Computed values

- Ta2MoN3 (space group Pmc2_1): WC D(E) averaged from about 0.4 eV below to about 0.4 eV above EF 0.416 states/eV per atom
- Ba3MgAg2 (space group P4/mmm), neutral Ag vacancy, 24-atom cell: r2SCAN meta-GGA D(E) averaged from about 0.4 eV below to about 0.4 eV above EF 0.889 states/eV per atom
- NbIr (space group P4/mmm), Hf substituting for Nb, 1 in 16: HSE06 hybrid DFT D(E) averaged from about 0.4 eV below to about 0.4 eV above EF 0.649 states/eV per atom
- Mg5Si3 (space group Fmmm), Al replacing Si (Al(Si)) (5-fold site), 1 out of 12: HISS D(E) averaged from about 0.4 eV below to about 0.4 eV above EF 0.240 states/eV per atom
- BaCa2Mg (space group C2/m), Cs replacing Ba (Cs(Ba)), 1 out of 8: HSEsol D(E) averaged from about 0.4 eV below to about 0.4 eV above EF 0.912 states/eV per atom
- Hf2Zr2Ni3As8 (space group P-4m2), Si substituting for As (site 3 of 4), 6.25% Si: r2SCAN meta-GGA D(E) averaged from about 0.4 eV below to about 0.4 eV above EF 0.445 states/eV per atom
- AuIn3SnSb (space group Pmm2): DFT (PBEsol) D(E) averaged from about 0.4 eV below to about 0.4 eV above EF 0.502 states/eV per atom
- ordered Ta0.5Nb0.5WCo4 (space group P3m1), Ni replacing Co (Ni(Co)) (site 2 of 4), 1 out of 24: mBEEF D(E) averaged from about 0.4 eV below to about 0.4 eV above EF 1.358 states/eV per atom
- Bi3Se3O (space group P63/m), H substituting for O, 1 in 4: r2SCAN meta-GGA (remark: doubtful) D(E) averaged from about 0.4 eV below to about 0.4 eV above EF 0.377 states/eV per atom
- Y5Hf3As8 (space group R-3m), Sb replacing As (Sb(As)) (next to 3 Hf and 3 Y), 1 out of 16: DFT (PBEsol) D(E) averaged from about 0.4 eV below to about 0.4 eV above EF 0.320 states/eV per atom
- CaAl2Si2 (space group P6_3/mmc), neutral Al self-interstitial (Al(i)), 30 atoms per supercell: DFT-LDA D(E) averaged from about 0.4 eV below to about 0.4 eV above EF 0.238 states/eV per atom
- AlB2-type MgB2 (space group P6/mmm): DFT-LDA D(E) averaged from about 0.4 eV below to about 0.4 eV above EF 0.213 states/eV per atom
- Ti3WMo2B4 (space group Amm2), neutral Mo vacancy (V(Mo)), 30 atoms per supercell: HSE06 hybrid DFT D(E) averaged from about 0.4 eV below to about 0.4 eV above EF 0.316 states/eV per atom
- Ti2AlN (space group P6_3/mmc), Na replacing Al (Na(Al)), 1 out of 8: SCAN+rVV10 D(E) averaged from about 0.4 eV below to about 0.4 eV above EF 0.489 states/eV per atom
- D019 Ti3Sn (space group P6_3/mmc), Au replacing Sn (Au(Sn)), 1 out of 6: DFT (PBEsol) D(E) averaged from about 0.4 eV below to about 0.4 eV above EF 1.209 states/eV per atom
- MoInO4 (space group I4_1md): r2SCAN meta-GGA D(E) averaged from about 0.4 eV below to about 0.4 eV above EF 0.280 states/eV per atom, near-EF spin polarization 93.16 %, largest local magnetic moment (spin contribution) 0.927 μ_B
- Hf3Ni4Ge2Si2 (space group Immm): AM05 D(E) averaged from about 0.4 eV below to about 0.4 eV above EF 0.376 states/eV per atom
- ordered HfS1.25Te0.75 (space group Pm): rVV10 D(E) averaged from about 0.4 eV below to about 0.4 eV above EF 0.153 states/eV per atom
- V6GaRh (space group Pm-3): r2SCAN meta-GGA D(E) averaged from about 0.4 eV below to about 0.4 eV above EF 1.016 states/eV per atom
- HfTiSi (space group Pnma), neutral Si vacancy (V(Si)), 24 atoms per supercell: DFT (PBEsol) D(E) averaged from about 0.4 eV below to about 0.4 eV above EF 1.012 states/eV per atom
- Ti4Ni2O (space group Fd-3m), Mn replacing Ti (Mn(Ti)) (16-fold site), 1 out of 16: DFT (PBEsol) D(E) averaged from about 0.4 eV below to about 0.4 eV above EF 1.044 states/eV per atom, near-EF spin polarization -5.86 %, total spin moment per cell 1.919 μ_B, largest local magnetic moment (spin contribution) 3.053 μ_B
- Sr2Zn3Ga5 (space group P-4m2), neutral Sr vacancy (V(Sr)), 30 atoms per supercell: MS0 D(E) averaged from about 0.4 eV below to about 0.4 eV above EF 0.358 states/eV per atom
- ZnGa5O8 (space group I-4m2): SOGGA D(E) averaged from about 0.4 eV below to about 0.4 eV above EF 0.079 states/eV per atom
- Y4AsSe3 (space group Pm-3m), Cl replacing Se (Cl(Se)), 1 out of 12: N12 D(E) averaged from about 0.4 eV below to about 0.4 eV above EF 0.481 states/eV per atom
- HfZr6In (space group P4/mmm), neutral In vacancy (V(In)), 32 atoms per supercell: r2SCAN+SOC D(E) averaged from about 0.4 eV below to about 0.4 eV above EF 1.184 states/eV per atom
- AlGa3N2PSb (space group Imm2): DFT-LDA D(E) averaged from about 0.4 eV below to about 0.4 eV above EF 0.157 states/eV per atom
- PtCu5Zn6 (space group Immm): DFT (PBEsol) D(E) averaged from about 0.4 eV below to about 0.4 eV above EF 0.276 states/eV per atom
- ZrPdAs (space group P31m), Al replacing As (Al(As)) (next to 3 Pd and 6 Zr), 1 out of 9: revTPSS (remark: doubtful: the average over energy may be far from the value at the Fermi level itself, and can even change the other way) D(E) averaged from about 0.4 eV below to about 0.4 eV above EF 0.572 states/eV per atom
- ZrPdIn2 (space group P4/mmm): rev-vdW-DF2 D(E) averaged from about 0.4 eV below to about 0.4 eV above EF 0.471 states/eV per atom
- PdAu4InSn2 (space group Pm), Sb replacing Sn (Sb(Sn)) (next to 6 Au, 2 In and 2 Pd), 1 out of 8: DFT (PBEsol) D(E) averaged from about 0.4 eV below to about 0.4 eV above EF 0.348 states/eV per atom
- Hf5TiC2N4 (space group P-3m1): r2SCAN+SOC D(E) averaged from about 0.4 eV below to about 0.4 eV above EF 0.251 states/eV per atom
- Mg3Y3CuZnGa (space group P3): HISS D(E) averaged from about 0.4 eV below to about 0.4 eV above EF 0.539 states/eV per atom